Task: estimate the r2SCAN+rVV10 result for initially clean amorphous HfO2 after adsorption of 15.1 HCl/nm² (surface unit cell of 1.20 nm²) (remark: a rebuilt layer, which a real surface needn't reach; from a provisional projection; one patch of a glass that a learned potential made).
Answer: initial mean ICOHP of the O–Hf back bonds that survive modification, for surface O that ends up lifted and bonded to 1 added H -3.33 eV and mean post-modification ICOHP of the unbroken back bonds to hafnium for a lifted surface oxygen atom bonded to 1 of the added hydrogen atoms -5.10 eV